Simulation summary

At the r2SCAN+D3(BJ) level, cubic Kr (Pm-3n) (pressurized to 1.5 GPa) (remark: without LO-TO splitting) shows a highest Γ-point phonon frequency of 125 1/cm.

At the r2SCAN level, Ir4NiSi2 (R-3m) (+4.5% biaxial strain in the (0001) plane) (remark: without LO-TO splitting) shows a highest Γ-point phonon frequency of 404 1/cm.